First-principles data

low-density amorphous InGaZnO₄ (4.75 g/cm³), In atom (bonded to 5 O; 3.10 Å from the defect) at an O vacancy holding one H (charge +1; as H on metal; the missing O was bonded to 1 Ga and 2 Zn; nearest metals Ga at 1.8 Å, Zn at 2.1 Å, Zn at 2.8 Å, In at 3.1 Å and Ga at 3.7 Å) / HSE06 on r2SCAN geometries (remark: such values missed their lab check, which had only other elements; a learned potential made the glass) / quadrupole coupling C_Q of ¹¹⁵In: -148 MHz
tBuCOOH adsorbed on α-cristobalite SiO2(101) with 4.9 single silanols per nm², not dissociated, surface concentration 0.61E14 cm-2 / r2SCAN+rVV10 / deformation energy of the surface: 0.28 eV / deformation energy of the adsorbate: 0.09 eV / interaction energy of the deformed adsorbate and surface: -1.43 eV / nonlocal dispersion term of the adsorption energy: -0.27 eV